First-principles data

* orthorhombic CuGaSTe in I2_12_12_1: PBE+D3(BJ) (remark: doubtful: the gap is so narrow that the bands may be inverted) mean electron mass 0.05 m_e
* trigonal tin nitride in P31c: PBE+D3 mean electron mass 0.10 m_e
* WMoTe4 in P-6m2: GLLB-SC mean electron mass 0.47 m_e
* orthorhombic Al2As2InSb in Imm2: mBJ mean electron mass 0.10 m_e
* monoclinic magnesium germanium nitride in P2_1/c, under biaxial strain of -2% in the (010) plane: DFT-PBEsol mean electron mass 0.25 m_e
* GaSc4Al2N7 in I4mm: DFT-PBE mean electron mass 0.24 m_e
* rhombohedral GeO2Zn in R-3m: DFT-r2SCAN mean electron mass 0.40 m_e
* rhombohedral Cl8Hf3Na2 in R3m: revTPSS (remark: doubtful) mean electron mass 2.46 m_e
* monoclinic LuO8ScTa2 in P2: DFT-PBEsol mean electron mass 1.70 m_e
* hexagonal BiK6Sb in P-6m2: DFT-r2SCAN mean electron mass 0.13 m_e
* monoclinic H2OSn2 in C2/m, under biaxial strain of +1.5% in the (010) plane: DFT-r2SCAN mean electron mass 0.74 m_e
* rhombohedral F4LaRb in R-3m, under biaxial strain of +1.6% in the (0001) plane: DFT (LDA) (remark: doubtful) mean electron mass 0.53 m_e